{"formula": "V5Zr", "sg": "Cmmm", "xc": "BLYP", "density of states within about 0.2 eV of the Fermi energy [states/eV per atom]": 1.743}
{"formula": "Cd2Ca3", "sg": "P-3m1", "case": "on the lattice of Ca3Ag2", "xc": "DFT-PBEsol", "density of states within about 0.2 eV of the Fermi energy [states/eV per atom]": 0.703, "direction-averaged Drude plasma frequency [eV]": 2.391, "basal-plane Drude plasma energy ħω_p [eV]": 2.141, "ħω_p,c [eV]": 2.826, "ρ × λ (directional average) [10⁻¹⁶ Ω m²]": 32.62, "product of resistivity and electron mean free path in the ab plane [10⁻¹⁶ Ω m²]": 37.80}
{"formula": "MnInCu2Se4", "sg": "I-42m", "xc": "DFT-r2SCAN", "density of states within about 0.2 eV of the Fermi energy [states/eV per atom]": 0.377, "electron spin polarization in an energy window around EF [%]": 93.82, "maximum atom-resolved spin moment [Bohr magnetons]": 4.234}
{"formula": "V3Zr", "sg": "Fm-3m", "case": "on the lattice of TiV3", "xc": "DFT-HSE06", "density of states within about 0.2 eV of the Fermi energy [states/eV per atom]": 0.970, "avg. Fermi velocity vF [10⁵ m/s]": 4.895}
{"formula": "Cu2PdNi5", "sg": "I4/mmm", "xc": "DFT-HSE06", "density of states within about 0.2 eV of the Fermi energy [states/eV per atom]": 0.401, "electron spin polarization in an energy window around EF [%]": -42.22, "maximum atom-resolved spin moment [Bohr magnetons]": 1.111}
{"formula": "CuYP2", "sg": "I-4m2", "xc": "SOGGA11", "density of states within about 0.2 eV of the Fermi energy [states/eV per atom]": 0.320, "avg. Fermi velocity vF [10⁵ m/s]": 4.057, "direction-averaged Drude plasma frequency [eV]": 2.983, "basal-plane Drude plasma energy ħω_p [eV]": 3.205, "ħω_p,c [eV]": 2.481, "ρ × λ (directional average) [10⁻¹⁶ Ω m²]": 32.76}
{"formula": "BaAgSi3", "sg": "I4mm", "xc": "WC", "density of states within about 0.2 eV of the Fermi energy [states/eV per atom]": 0.237}
{"formula": "Ni2RhZr3", "sg": "P4/mmm", "xc": "HSE12s", "remark": "doubtful: this method may have relaxed the cell to another structure than the given one", "density of states within about 0.2 eV of the Fermi energy [states/eV per atom]": 0.720}
{"formula": "ZnPdRhHf", "sg": "I-4m2", "xc": "SCAN", "density of states within about 0.2 eV of the Fermi energy [states/eV per atom]": 0.280, "avg. Fermi velocity vF [10⁵ m/s]": 7.182}
{"formula": "AuSe2", "sg": "P6_3/mmc", "xc": "DFT-r2SCAN", "density of states within about 0.2 eV of the Fermi energy [states/eV per atom]": 0.548, "direction-averaged Drude plasma frequency [eV]": 4.362, "basal-plane Drude plasma energy ħω_p [eV]": 3.755, "ħω_p,c [eV]": 5.375, "ρ × λ (directional average) [10⁻¹⁶ Ω m²]": 15.54, "product of resistivity and electron mean free path in the ab plane [10⁻¹⁶ Ω m²]": 20.50}
{"formula": "BAl4Sb3As2", "sg": "R3m", "xc": "r2SCAN+SOC", "density of states within about 0.2 eV of the Fermi energy [states/eV per atom]": 0.040}
{"formula": "InCd2Ba2", "sg": "Immm", "xc": "DFT-HSE06", "density of states within about 0.2 eV of the Fermi energy [states/eV per atom]": 0.647}
{"formula": "CdSrSi", "sg": "P6_3/mmc", "xc": "optPBE-vdW", "density of states within about 0.2 eV of the Fermi energy [states/eV per atom]": 0.172}
{"formula": "Re3Si4", "sg": "I4/mmm", "xc": "DFT-HSE06", "density of states within about 0.2 eV of the Fermi energy [states/eV per atom]": 0.320}
{"formula": "D022 vanadium trialuminide", "sg": "I4/mmm", "case": "+0.5% biaxial strain in the (110) plane", "xc": "DFT-HSE06", "density of states within about 0.2 eV of the Fermi energy [states/eV per atom]": 0.142, "strain energy Es [meV/atom]": 0.758, "mean in-plane stress (negative in compression) [GPa]": 1.677}
{"formula": "GeSn6C", "sg": "P3m1", "xc": "DFT-PBEsol", "density of states within about 0.2 eV of the Fermi energy [states/eV per atom]": 0.342}
{"formula": "SrMgIrGa", "sg": "R3m", "xc": "r2SCAN-L", "density of states within about 0.2 eV of the Fermi energy [states/eV per atom]": 0.584}
{"formula": "BiAl2Ni3", "sg": "P-6m2", "xc": "DFT (LDA)", "density of states within about 0.2 eV of the Fermi energy [states/eV per atom]": 0.404}
{"formula": "Ru2YGeAs", "sg": "I4mm", "xc": "DFT (LDA)", "density of states within about 0.2 eV of the Fermi energy [states/eV per atom]": 0.367}
{"formula": "Zn4CoMn", "sg": "P4/mmm", "case": "-3% uniaxial strain along [100]", "xc": "DFT-r2SCAN", "density of states within about 0.2 eV of the Fermi energy [states/eV per atom]": 0.438, "electron spin polarization in an energy window around EF [%]": -44.84, "maximum atom-resolved spin moment [Bohr magnetons]": 3.942}
{"formula": "InY2Se", "sg": "R-3m", "xc": "WC", "density of states within about 0.2 eV of the Fermi energy [states/eV per atom]": 0.464, "avg. Fermi velocity vF [10⁵ m/s]": 4.831}
{"formula": "BaMgZnGa2", "sg": "I-4m2", "case": "+2% uniaxial strain along [110]", "xc": "DFT-PBEsol", "density of states within about 0.2 eV of the Fermi energy [states/eV per atom]": 0.457, "strain energy Es [meV/atom]": 1.889, "uniaxial stress σ (positive in tension) [GPa]": 1.252}
{"formula": "Ir2HfSc2", "sg": "P-3m1", "case": "+0.75% uniaxial strain along [11-20]", "xc": "vdW-DF3-opt2", "density of states within about 0.2 eV of the Fermi energy [states/eV per atom]": 0.598, "strain energy Es [meV/atom]": 0.419, "uniaxial stress σ (positive in tension) [GPa]": 1.047}
{"formula": "Zr2Cu", "sg": "C2/m", "case": "at 7.5 GPa", "xc": "optB86b-vdW", "density of states within about 0.2 eV of the Fermi energy [states/eV per atom]": 0.972}
{"formula": "Y2Sc6N", "sg": "Fm-3m", "xc": "DFT-r2SCAN", "density of states within about 0.2 eV of the Fermi energy [states/eV per atom]": 1.746}
{"formula": "D022 Ni3Ta", "sg": "I4/mmm", "case": "+1.2% biaxial strain in the (100) plane", "xc": "r2SCAN+SOC", "density of states within about 0.2 eV of the Fermi energy [states/eV per atom]": 0.373, "avg. Fermi velocity vF [10⁵ m/s]": 4.407, "strain energy Es [meV/atom]": 2.944, "mean in-plane stress (negative in compression) [GPa]": 3.216}
{"formula": "WNbO5", "sg": "Amm2", "xc": "DFT-PBEsol", "density of states within about 0.2 eV of the Fermi energy [states/eV per atom]": 0.542}
{"formula": "SrCaAu2Zn", "sg": "Imm2", "case": "+2% uniaxial strain along [001]", "xc": "DFT-r2SCAN", "density of states within about 0.2 eV of the Fermi energy [states/eV per atom]": 0.429, "strain energy Es [meV/atom]": 1.900, "uniaxial stress σ (positive in tension) [GPa]": 1.208}
{"formula": "Cr2NbC2", "sg": "R-3m", "xc": "vdW-DF3-opt1", "density of states within about 0.2 eV of the Fermi energy [states/eV per atom]": 0.912}
{"formula": "In5AsSb4", "sg": "R3m", "case": "on the lattice of Ga5AsSb4", "xc": "DFT (LDA)", "density of states within about 0.2 eV of the Fermi energy [states/eV per atom]": 0.030}
{"formula": "Mg2BC2", "sg": "I4/mmm", "xc": "DFT-r2SCAN", "density of states within about 0.2 eV of the Fermi energy [states/eV per atom]": 0.188}
{"formula": "MoTiCN", "sg": "I-4m2", "xc": "BLYP", "density of states within about 0.2 eV of the Fermi energy [states/eV per atom]": 0.596}